DFT results

crystal	symmetry	system	theory	result
orthorhombic LiAgZn6	Pmm2	neutral zinc vacancy	DFT-r2SCAN	vacancy-induced Δμ_tot 0.00 Bohr magnetons
rhombohedral InSnBr3	R3c	-	DFT-HSE06	computed E_g^dir 3.64 eV
C14 YRu2	-	-	r²SCAN+rVV10	shear modulus μ 43 GPa; E-modulus 121 GPa
monoclinic BiScO4	P2/c	-	r²SCAN's bands and phonons, by Fröhlich's formula	Fröhlich parameter max(α_e, α_h) with r²SCAN phonons 3.5
hexagonal Er4P3I	P6_3/mmc	-	DFT-r2SCAN	average volume per atom 23.7 Å3/atom
triclinic Li2Mg2Ag5 (1-12)	P-1	-	DFT-r2SCAN	workfunction 3.98 eV
orthorhombic ScSF	Pmmn	-	DD-r²SCANH	minimum direct energy gap less the fundamental gap with the dielectric-dependent hybrid DD-r²SCANH 0.72 eV
ZrPt8	I4/mmm	(411) surface	DFT-r2SCAN	surface energy σ 1.96 J/m2